Computed values

heterostructure of Al<sub>2</sub>O<sub>3</sub> on 4H-SiC with (0001) substrate orientation, O vacancy (charge -1; spin moment 1 μB; 1.8 Å into the amorphous Al2O3 from the interface at the C face (000-1) of 4H-SiC; nearest its centre are Al at 1.2 Å, Al at 1.8 Å and Al at 2.0 Å) in a stack by PBEsol on HSE06 geometries (remark: atoms' shifts narrowly missed their lab check; one small model of the interface) -> initial-state O 1s binding-energy shift caused by the defect (one atom 2.7 Å from the defect's centre) -0.25 eV, initial-state O 1s binding-energy shift caused by the defect (one atom 2.9 Å from the defect's centre) -0.58 eV, initial-state C 1s binding-energy shift caused by the defect (one atom 2.9 Å from the defect's centre) -0.43 eV, initial-state Al 2p binding-energy shift caused by the defect (one atom 3.0 Å from the defect's centre) -0.23 eV, initial-state O 1s binding-energy shift caused by the defect (one atom 3.1 Å from the defect's centre) -0.50 eV, initial-state Al 2p binding-energy shift caused by the defect (one atom 3.1 Å from the defect's centre) -0.33 eV
an extra F atom in amorphous Ta2N, mean over cells by r²SCAN (remark: not checked against measurements; a cell of the glass isn't fully settled; a most stable site has a host atom moved to another place, and a lower one may have been missed; a site's energy may be too low, if the glass itself settled; a learned potential made the glass) -> zero-point correction to the solution energy at the most stable site (from F2 gas) 0.02 eV
gas-phase dissociation WOCl4(thf)⁻ → WCl4(thf)⁻ + O, thf: tetrahydrofuran by ωB97M-V//ωB97X-D3(BJ) (remark: not checked against measurements; far from the other functionals) -> dissociation energy at 0 K 7.08 eV
RuAl(110)/FE-Hf<sub>0.5</sub>Zr<sub>0.5</sub>O<sub>2</sub>(001) (Pca2_1)/RuAl(110) junction at zero bias (short circuit), 8-cation-plane slab with ordered cations, RuAl in the CsCl structure epitaxially strained to the slab, atomically abrupt contacts, no domain walls, zero of polarization at cubic fluorite by PBEsol with a finer k-mesh on r2SCAN+rVV10 geometries (remark: the same calculation in r2SCAN+rVV10 missed its lab check; includes any change in the interface's bonding) -> change in the electron barrier on polarization switching (pointing away from the electrode minus toward it) -0.05 eV
amorphous ternary oxide containing gallium and zinc in a mole ratio of 1 to 2, O atom (bonded to 1 Ga and 3 Zn; 3.01 Å from the defect) at an O vacancy with one H 2.4 Å away (charge -1; as H on metal; the missing O was bonded to 1 Ga and 3 Zn; the metals nearest to the vacant site are Zn at 1.6 Å, Ga at 1.8 Å, Zn at 2.0 Å, Zn at 2.5 Å and Zn at 3.5 Å) by r²SCAN (remark: not checked against measurements; a learned potential made the glass; metals trap two of the electrons, and in HSE06 such forms are almost never as stable as charge +1; without the cell's charged background, about 0.2 eV higher per unit of positive charge; with the core hole its sign may differ) -> initial-state O 1s binding-energy shift (relative to its element's mean in the defect-free film) -0.01 eV, initial-state O 1s binding-energy shift (relative to the same atom without the defect) -0.20 eV
a-SnO<sub>2</sub>, one H2 molecule, site of lowest insertion energy in one supercell, nearest atom of the unperturbed glass 2.7 Å from its center, tightest contact H–O 2.45 Å by r2SCAN+rVV10 (remark: not checked against measurements; a learned potential made the glass; for the intact gas, which may also react with the glass) -> solution energy (from the free gas, negative if bound) -0.15 eV, zero-point correction to the solution energy 0.09 eV
GaP, pair made of oxygen on the phosphorus site and zinc on the gallium site (O<sub>P</sub>–Zn<sub>Ga</sub>), charge -1, spin 1/2, about Cs symmetry, nucleus: O with 2 Ga at 1.94 Å and 1 Zn at 2.12 Å, part of the defect, 2.75 Å from the atom with the most spin by HSE (remark: this charge is never the stable one) -> net p spin on the atom (in its PAW sphere) 0.038 electrons
rutile TiO<sub>2</sub>, nickel on the titanium site (Ni<sub>Ti</sub>), charge -1, spin 1/2, about C2h symmetry, nucleus: O with 2 Ti at 1.87 to 2.02 Å and 1 Ni at 1.91 Å, 1.91 Å from the atom with the most spin, mean of 4 alike by r2SCAN on HSE06 geometries (remark: in a test radical the isotropic part was over 25% off the all-electron value) -> isotropic ¹⁷O hyperfine coupling a -8.87 MHz, axial ¹⁷O hyperfine coupling b (A∥ = a + 2b) 3.30 MHz
HfF<sub>4</sub>(100) facet, ligand transfer F* + BCl3 → Cl* + BFCl2, which hands Cl to a top Hf atom (originally bonded to 6 F; already with 1 Cl in place of as many F), A = 1.52 nm² per surface cell by ωB97M-V//r2SCAN+rVV10 (remark: not checked against measurements) -> adsorption energy before reaction (negative if bound) -0.65 eV, reaction energy (from the separated reactants to the separated products) -0.15 eV, reaction energy (from the separated reactants to the adsorbed products, before desorption) -0.52 eV, desorption energy of the gaseous product 0.38 eV
wurtzite BeO [P6<sub>3</sub>mc], tungsten at an interstitial site (W<sub>i</sub>), most stable configuration on the diffusion path by HSE (remark: a rival form or path lies close; the supercell may bias an open shell's anisotropy; not checked against measurements) -> lowest principal value of the elastic dipole (positive if it expands the crystal) (charge +2, Fermi level at the valence band top) 24.5 eV, middle principal value of the elastic dipole (positive if it expands the crystal) (charge +2, Fermi level at the valence band top) 33.5 eV, highest principal value of the elastic dipole (positive if it expands the crystal) (charge +2, Fermi level at the valence band top) 36.6 eV
Nb<sub>4</sub>N<sub>3</sub> [I4/mmm], bismuth on the nitrogen site (Bi<sub>N</sub>), most stable of the symmetry-inequivalent sites by optB86b-vdW on r2SCAN geometries (remark: not checked against measurements) -> solution energy (against bulk Bi and N2) 11.03 eV
InP (F-43m) with Y on 6.25% of the In sites (1.2×10²¹ cm⁻³), periodic array of neutral dopants, at the undoped r2SCAN+rVV10 lattice, no spin-orbit coupling by LAK on r2SCAN geometries (remark: not checked against measurements) -> shift of the valence band edge on doping (aligned at the host's cores) -0.119 eV, spectral weight kept by the valence band edge 94 %, share of the valence band edge on Y 3.8 %, shift of the conduction band edge on doping (aligned at the host's cores) 0.123 eV, spectral weight kept by the conduction band edge 92 %, share of the conduction band edge on Y 0.7 %